Simulation summary

When Zn at the coincidence interface of Rh(111) with Ta-terminated WC-type TaN(0001) (one solute atom per 1.00 nm², matched at 16:13 surface cells, rotated by 13.9°, TaN strained by 1.5% and 1.5%) is calculated with PBEsol (remark: the same calculation in r2SCAN missed its lab check; an idealized interface, with no sites tried inside the TaN; the conductor would break within itself first), the Rice-Wang ΔW_sep per solute, solute retained on the cleaved TaN surface (< 0 embrittling) is 0.07 eV.
When Ni at the Rh(111)‖3C-SiC(111) coincidence interface, SiC being Si-terminated (one impurity atom per 0.75 nm², near-coincidence match of 4:3 surface cells, in-plane rotation 30°, misfit accommodated by straining SiC 0.7% and 0.7%) is calculated with RPBE (remark: the same calculation in r2SCAN missed its lab check; an idealized interface, with no sites tried inside the SiC; the conductor would break within itself first; includes a transfer of charge that parted faces wouldn't have), the Rice-Wang ΔW_sep per solute, solute retained on the cleaved SiC surface (< 0 embrittling) is -0.06 eV.
When Ru at the Σ7 (321)[-111] symmetric tilt grain boundary in fcc Cu (one solute atom per 0.96 nm²) is calculated with RPBE (remark: only its sign in r2SCAN was checked against measurements), the Rice-Wang change in cleavage work per impurity atom (negative when embrittling), impurity left in place on cleavage is 0.44 eV.
When Ti substituting for Al at the Σ11 (113)[1-10] symmetric tilt grain boundary in L12 Al3Sc (one solute atom per 1.11 nm²) is calculated with PBEsol (remark: not checked against measurements), the Rice-Wang change in cleavage work per impurity atom (negative when embrittling), impurity left in place on cleavage is 1.42 eV.
We ran PBEsol on Y at the coincidence interface of Cu(111) with Ru(0001) (one solute atom per 0.72 nm², matched at 13:12 surface cells, rotated by 16.1°, Ru strained by -2.7% and -2.7%) (remark: the same calculation in r2SCAN missed its lab check; an idealized interface, with no sites tried inside the Ru; the conductor would break within itself first) and found that its Δ(2γ_int) per solute atom in the Rice-Wang model, solute on the Cu fracture surface (negative = embrittling) is -0.82 eV.
We ran RPBE on interstitial N at the coincidence interface of tetragonal MoSi2(110) with TiN(001) (one impurity atom per 1.06 nm², near-coincidence match of 6:12 surface cells, in-plane rotation 1.7°, misfit accommodated by straining TiN 2.7% and -3.8%) (remark: the same calculation in r2SCAN missed its lab check; an idealized interface, with no sites tried inside the TiN) and found that its Rice-Wang ΔW_sep per solute, solute retained on the cleaved MoSi2 surface (< 0 embrittling) is -0.73 eV.
We ran r2SCAN on Ru substituting for Al at the coincidence interface of Al-terminated θ-CuAl2(001) with O-terminated α-quartz SiO2(0001) (one solute atom per 1.08 nm², matched at 3:5 surface cells, rotated by 15°, SiO2 strained by 3.5% and -0.4%) (remark: this method missed its lab check; an idealized interface, with no sites tried inside the SiO2; the partner has distorted; a lower, rearranged form isn't counted; may depend strongly on the coverage; the conductor would break within itself first; the fracture surfaces are metastable; the bare oxygen-rich face may have a lower form) and found that its Rice-Wang ΔW_sep per solute, solute retained on the cleaved CuAl2 surface (< 0 embrittling) is 0.37 eV and its ΔW_sep (solute on the CuAl2 fracture surface) is 0.05 J/m2.
When Zr at the Cu(111)/α-Al2O3(0001) coincidence interface with Al-terminated α-Al2O3 (one impurity atom per 0.72 nm², near-coincidence match of 13:4 surface cells, in-plane rotation 13.9°, misfit accommodated by straining Al2O3 -4.2% and -4.2%) is calculated with RPBE (remark: the same calculation in r2SCAN missed its lab check; an idealized interface, with no sites tried inside the Al2O3; the cell's two interfaces act on each other across the thin layer; the fracture surfaces are metastable), the Δ(2γ_int) per solute atom in the Rice-Wang model, solute on the Cu fracture surface (negative = embrittling) is 1.23 eV.
When V at the coincidence interface of Cu(111) with Ti-terminated TiN(111) (one solute atom per 0.66 nm², matched at 4:3 surface cells, rotated by 30°, TiN strained by -2.4% and -2.4%) is calculated with r2SCAN (remark: this method missed its lab check; an idealized interface, with no sites tried inside the TiN; the conductor would break within itself first), the Δ(2γ_int) per solute atom in the Rice-Wang model, solute on the Cu fracture surface (negative = embrittling) is 0.43 eV and the Δ(2γ_int), solute on the Cu fracture surface is 0.10 J/m2.
We ran PBEsol on Ti replacing Mo at the (103)[010] STGB in C11b MoSi2 (area per solute atom of 0.99 nm²) (remark: not checked against measurements) and found that its Rice-Wang change in cleavage work per impurity atom (negative when embrittling), impurity at its minimum-energy site on either cleaved surface is -0.52 eV.
When Mo substituting for Ni at the Σ5 (310)[001] symmetric tilt grain boundary in fluorite NiSi2 (one solute atom per 0.92 nm²) is calculated with PBEsol (remark: not checked against measurements; may depend strongly on the coverage; the fracture surfaces are metastable; the cut leaves faces that lie above the crystal's plain ones), the Rice-Wang change in cleavage work per impurity atom (negative when embrittling), impurity left in place on cleavage is 0.43 eV.
We ran r2SCAN on F on an interstitial site of the Al-terminated θ-CuAl2(001) / N-terminated WC-type TaN(0001) coincidence interface (one impurity atom per 1.08 nm², near-coincidence match of 3:15 surface cells, in-plane rotation 15°, misfit accommodated by straining TaN 0.1% and -3.7%) (remark: this method missed its lab check; an idealized interface, with no sites tried inside the TaN; it's nearly two separate defects in one place; the fracture surfaces are metastable; the host has moments that may be an artifact; the conductor would break within itself first) and found that its Rice-Wang ΔW_sep per solute, solute retained on the cleaved TaN surface (< 0 embrittling) is -1.42 eV and its ΔW_sep (solute on the TaN fracture surface) is -0.21 J/m2.
We ran RPBE on Sn at the Ir(111)‖3C-SiC(111) coincidence interface, SiC being Si-terminated (one impurity atom per 0.77 nm², near-coincidence match of 4:3 surface cells, in-plane rotation 30°, misfit accommodated by straining SiC 1.9% and 1.9%) (remark: the same calculation in r2SCAN missed its lab check; an idealized interface, with no sites tried inside the SiC; the conductor would break within itself first; includes a transfer of charge that parted faces wouldn't have) and found that its Rice-Wang ΔW_sep per solute, solute retained on the cleaved SiC surface (< 0 embrittling) is -1.54 eV.
We ran PBEsol on Ni substituting for Ir at the Σ3 (112)[1-10] symmetric tilt grain boundary in CsCl-type IrAl (one solute atom per 0.88 nm²) (remark: not checked against measurements) and found that its Rice-Wang change in cleavage work per impurity atom (negative when embrittling), impurity at its minimum-energy site on either cleaved surface is -0.30 eV.
We ran PBEsol on Pd substituted for Al at the (211) twin boundary of θ-phase CuAl2 (area per solute atom of 0.74 nm²) (remark: not checked against measurements) and found that its Rice-Wang change in cleavage work per impurity atom (negative when embrittling), impurity at its minimum-energy site on either cleaved surface is -0.01 eV.
When W-segregated Rh(111)/wz-AlN(000-1) coincidence interface, N-terminated (one impurity atom per 0.75 nm², near-coincidence match of 4:3 surface cells, in-plane rotation 30°, misfit accommodated by straining AlN -0.1% and -0.1%) is calculated with RPBE (remark: the same calculation in r2SCAN missed its lab check; an idealized interface, with no sites tried inside the AlN), the Δ(2γ_int) per solute atom in the Rice-Wang model, solute on the Rh fracture surface (negative = embrittling) is -0.09 eV.